DFT results

Formula, Symmetry, System, Functional, Binding energy from the Fermi level [eV], Binding energy shift [eV], Initial state part of the shift [eV], Screening part of the shift [eV]
Pd₂Si, P6̄2m, "inner-shell 2p electrons of Si atoms, reference: silicon, in space group 227", r2SCAN, 99.57, 0.78, 1.13, -0.35